Computed values

[PBEsol on rescaled r2SCAN geometries] Ru (space group P6₃/mmc, No. 194), cleavage along a (0001) plane doped with Pt at Ru sites, 3.95 Pt atoms/nm² (1 per 4 primitive surface cells), charge-neutral supercell, cleaved between atomic layers 2.13 Å apart (remark: the same calculation in r2SCAN missed its lab check): E_seg per Pt atom (bulk → relaxed cleavage surface, negative values weaken cohesion) = -0.80 eV, relative change in relaxed work of separation with respect to the pure crystal = -8.3 %